ScZr$_{4}$Zn (P4/mmm) by DFT (r2SCAN) => normalized volume derivative of the magnetic moment, (V/M)(dM/dV) 1.67, hydrostatic bulk modulus 85.8 GPa
Ni$_{2}$CuGa (Pmmn) by DFT (r2SCAN) => ρλ figure of merit along the worst transport axis 13.2 ×10⁻¹⁶ Ω m²
Sr$_{2}$AgZn$_{5}$ (Cmcm) by DFT (r2SCAN) => mean atoms-in-molecules (AIM) charge on Sr 1.36 e, mean atoms-in-molecules (AIM) charge on Ag -0.92 e, mean atoms-in-molecules (AIM) charge on Zn -0.36 e
C14H24Si2 (C2/m) by r²SCAN+rVV10 shifted to the HSE06 gap => long-wavelength refractive index 1.65, electronic contribution to the dielectric constant 2.74, index of refraction at 589 nm 1.68, static electronic birefringence 0.020, refractive-index anisotropy at 589 nm 0.023, constringence 33
PbCd(BO$_{3}$)$_{2}$ (R$\bar{3}$) by DFT (r2SCAN) => V$_{zz}$(Pb) -3.14 ×10²¹ V/m², EFG asymmetry parameter η at the Pb site 0.00, V$_{zz}$(Cd) -4.11 ×10²¹ V/m², EFG asymmetry parameter η at the Cd site 0.00, V$_{zz}$(B) 2.69 ×10²¹ V/m², EFG asymmetry parameter η at the B site 0.00
RbCeHgTe$_{3}$ (Cmcm) by r²SCAN+rVV10 => net magnetization 0.00 μ_B/atom
V$_{3}$IrN (Cmcm) by DFT (r2SCAN) => mean atoms-in-molecules (AIM) charge on V 1.18 e, mean atoms-in-molecules (AIM) charge on Ir -1.79 e, mean atoms-in-molecules (AIM) charge on N -1.76 e
HfMoGa$_{2}$ (Pnma) by DFT (r2SCAN) => ε″ (interband, 0.5 eV) 57, ε″ (interband, 0.75 eV) 46, ε″ (interband, 1 eV) 36, ε″ (interband, 1.25 eV) 29, ε″ (interband, 1.5 eV) 24, ε″ (interband, 2 eV) 20
barium selenite (R3c) by r²SCAN shifted to the HSE06 gap => long-wavelength refractive index 1.91, electronic contribution to the dielectric constant 3.66, index of refraction at 589 nm 1.95, static electronic birefringence 0.136, refractive-index anisotropy at 589 nm 0.148, constringence 35
CuMg$_{4}$O$_{5}$ (I4/mmm) by DFT (r2SCAN) => magnetic moment on the copper atom 0.65 μB
Sr$_{2}$TcO$_{3}$N (Cmcm) by DFT (r2SCAN) => Tc–N nearest-neighbor distance 1.83 angstrom, Tc–O nearest-neighbor distance 2.06 angstrom, Sr–O nearest-neighbor distance 2.46 angstrom
ScZrRuCu (F$\bar{4}$3m), 99Ru Mössbauer spectroscopy by DFT (r2SCAN) => Ru isomer shift relative to Ru metal 0.23 mm/s, Ru quadrupole interaction eQV_zz 0.00 mm/s
YFeSn$_{3}$ (Amm2) by DFT (r2SCAN) => number of electrons in occupied 5p states per Sn atom 2.7, centroid of the occupied Sn 5p PDOS (E$_{F}$ = 0) -2.85 eV
ScPd8Sb2 (Immm) by DFT (r2SCAN) => ε″ (interband, 0.5 eV) 66, ε″ (interband, 0.75 eV) 43, ε″ (interband, 1 eV) 32, ε″ (interband, 1.25 eV) 30, ε″ (interband, 1.5 eV) 29, ε″ (interband, 2 eV) 19
Cs$_{2}$PaI$_{5}$F (I4mm) by r²SCAN+rVV10 => atomic volume 44.9 Å³/atom
LaNiAuSi$_{2}$ (I$\bar{4}$m2) by DFT (r2SCAN) => ε″ (interband, 3 eV) 12, ε″ (interband, 5 eV) 10